Calculated properties

| formula | space group | case | theory | remark | result | observed |
|---|---|---|---|---|---|---|
| NiSn6Bi | C2/m | (110) surface, 17.1 Å film | DFT-LDA | - | density of states within about 0.2 eV of the Fermi level 0.458 states/eV per atom | - |
| Al2 In2 N3 P1 | P3m1 | - | HSE | - | density of states within about 0.2 eV of the Fermi level 0.100 states/eV per atom | - |
| C1 Si6 Sn3 | Imm2 | - | MS-B86bl | - | density of states within about 0.2 eV of the Fermi level 0.128 states/eV per atom | - |
| FeRhCo2 | I-4m2 | (100) surface, 3.6 Å film | HSE | - | density of states within about 0.2 eV of the Fermi level 0.337 states/eV per atom; spin polarisation near the Fermi level -33.44 %; largest spin moment on one atom 3.473 μB | - |
| Ag1 La2 Ni1 Zn1 | P21/m | (001) facet, d_slab = 20.7 Å | WC | - | density of states within about 0.2 eV of the Fermi level 0.775 states/eV per atom | - |
| Bi3 Ca2 | C2/m | (110) facet, d_slab = 12.0 Å | HSE | - | density of states within about 0.2 eV of the Fermi level 0.389 states/eV per atom | - |
| Al2 Hf1 Pd3 | P-3m1 | (10-10) facet, d_slab = 3.8 Å | r²SCAN | - | density of states within about 0.2 eV of the Fermi level 0.684 states/eV per atom | - |
| Ge4 Ni1 | P4/nbm | - | vdW-DF-C09 | doubtful | density of states within about 0.2 eV of the Fermi level 0.357 states/eV per atom | - |
| Al2 C1 Fe2 La2 | C2/m | (010) facet, d_slab = 4.2 Å | GGA-PBEsol | - | density of states within about 0.2 eV of the Fermi level 0.725 states/eV per atom | - |
| Fe5Ir | P4/mmm | (110) surface, 7.9 Å film | HSE | - | density of states within about 0.2 eV of the Fermi level 0.363 states/eV per atom; spin polarisation near the Fermi level -41.68 %; largest spin moment on one atom 3.426 μB | - |
| Co1 Ta5 | C2/m | (100) facet, d_slab = 14.4 Å | HSE | doubtful: the cells may be in different spin or electronic states, so their differences needn't come from the stated change | density of states within about 0.2 eV of the Fermi level 0.631 states/eV per atom | - |
| Pt3 Rh1 Ru4 | P4mm | (110) facet, d_slab = 3.8 Å | GGA-PBEsol | - | density of states within about 0.2 eV of the Fermi level 1.573 states/eV per atom | - |
| Ca1 Ga3 Mg1 | I-4m2 | (100) facet, d_slab = 8.5 Å | r²SCAN-L | doubtful | density of states within about 0.2 eV of the Fermi level 0.385 states/eV per atom | - |
| Au1 Fe1 La3 | C2/m | - | HISS | - | density of states within about 0.2 eV of the Fermi level 0.651 states/eV per atom; spin polarisation near the Fermi level -3.06 %; largest spin moment on one atom 2.854 μB | - |
| Ni4 Si1 | I4/m | - | r²SCAN+rVV10 | - | density of states within about 0.2 eV of the Fermi level 1.089 states/eV per atom | - |
| Al1 C2 Sn1 Ti4 | P-6m2 | - | HSE | - | density of states within about 0.2 eV of the Fermi level 0.269 states/eV per atom | - |
| CoNi2Al2 | - | (001) film, about 7 Å thick (on the ordered crystal's own axes), with Ag for the outermost Ni | GGA-PBEsol | - | density of states within about 0.2 eV of the Fermi level 0.365 states/eV per atom; spin polarisation near the Fermi level 34.11 %; largest spin moment on one atom 0.342 μB | - |
| MnP-type iron monoarsenide | - | - | PBEsol+SOC | not the ground state | density of states within about 0.2 eV of the Fermi level 0.756 states/eV per atom; largest spin moment on one atom 0.507 μB; largest orbital moment on one atom, in size 0.012 μB | ordered moment = 0.51 μB (MnP type, for Fe, double helix) |
| Fe4 Ni1 Pt4 | I4/mmm | - | OFR2 | - | density of states within about 0.2 eV of the Fermi level 0.977 states/eV per atom; spin polarisation near the Fermi level -55.30 %; largest spin moment on one atom 2.912 μB | - |
| N5 Ti4 | I4/m | (100) facet, d_slab = 13.2 Å | HSE | - | density of states within about 0.2 eV of the Fermi level 0.168 states/eV per atom | - |
| B2 C1 Rh2 Y1 | I4/mmm | (100) facet, d_slab = 9.4 Å | r²SCAN | - | density of states within about 0.2 eV of the Fermi level 0.275 states/eV per atom | - |
| Gd1 Pd1 Sb1 | P63mc | - | HSE | - | density of states within about 0.2 eV of the Fermi level 0.095 states/eV per atom; spin polarisation near the Fermi level 65.76 %; largest spin moment on one atom 7.089 μB | - |
| Ir1 Rh1 Ta1 | P63/mmc | (10-10) facet, d_slab = 7.6 Å | vdW-DF2 | - | density of states within about 0.2 eV of the Fermi level 0.735 states/eV per atom | - |
| Ba4Mg5La | P4/mmm | - | GGA-PBEsol | doubtful | density of states within about 0.2 eV of the Fermi level 0.991 states/eV per atom | - |
| Ni1 Sc1 Sn1 | F-43m | (110) facet, d_slab = 10.8 Å | mBEEF | - | density of states within about 0.2 eV of the Fermi level 0.669 states/eV per atom | - |
| Fe8Si | I4/mmm | - | DFT-LDA | - | density of states within about 0.2 eV of the Fermi level 1.463 states/eV per atom; largest spin moment on one atom 0.001 μB | - |
| Au1 Cl1 Te2 | Cm | - | GGA-PBEsol | - | density of states within about 0.2 eV of the Fermi level 0.060 states/eV per atom | - |
| Hf1 Se1 Ti2 | Cmcm | (010) facet, d_slab = 14.6 Å | HISS | - | density of states within about 0.2 eV of the Fermi level 0.503 states/eV per atom | - |
| Mo4 V1 | C2/m | (010) facet, d_slab = 8.7 Å | HSE | - | density of states within about 0.2 eV of the Fermi level 0.596 states/eV per atom | - |
| Mn1 O8 Sb2 V1 | Cmmm | (100) facet, d_slab = 9.7 Å | SOGGA | - | density of states within about 0.2 eV of the Fermi level 0.320 states/eV per atom; spin polarisation near the Fermi level 77.76 %; largest spin moment on one atom 3.128 μB | - |
| Ge2 Ti2 V1 | P4/mbm | (100) facet, d_slab = 6.5 Å | r²SCAN | - | density of states within about 0.2 eV of the Fermi level 0.520 states/eV per atom; spin polarisation near the Fermi level -36.54 %; largest spin moment on one atom 2.230 μB | - |
| Pt1 Te1 Y2 | - | (11-20)-oriented film, ca. 12 Å thick, in the ordered crystal's own setting, outermost Pt sites occupied by Pd | GGA-PBEsol | doubtful: the average over energy may be far from the value at the Fermi level itself, and can even change the other way | density of states within about 0.2 eV of the Fermi level 0.411 states/eV per atom | - |